Calculated properties

| Compound | Space group | Method | B_0 [GPa] |
|---|---|---|---|
| CrIPo | P2_1/m, #11 | r²SCAN+rVV10 | 26 |
| CoNi2 | Pnma, #62 | r2SCAN | 220 |